Simulation summary

K2Sr2USe6 (C2/m) by r²SCAN+rVV10 => distance between the nearest uranium and selenium atoms 2.70 angstrom, distance between the nearest strontium and selenium atoms 3.07 angstrom, distance between the nearest potassium and selenium atoms 3.27 angstrom
Cs₃Ce₂YSe₆ (C2/m, #12) by r²SCAN+rVV10 => number of electrons in occupied 5p states per Cs atom 6.0, band center ε_5p − E_VBM of occupied Cs states -9.48 eV, number of electrons in occupied 5d states per Ce atom 1.7, number of electrons in occupied 4f states per Ce atom 1.2, band center ε_4f − E_VBM of occupied Ce states -0.20 eV, number of electrons in occupied 4d states per Y atom 1.7
HfZrTiNi₃PdAs₄ (Pm, #6) by r²SCAN => DOS at E_F with SOC 0.18 per eV per atom
Sr₄AlGe₃ (Pmm2, #25) by r²SCAN => mean Bader basin volume V_Bader of Sr 22.1 Å³, mean Bader basin volume V_Bader of Al 33.6 Å³, mean Bader basin volume V_Bader of Ge 38.9 Å³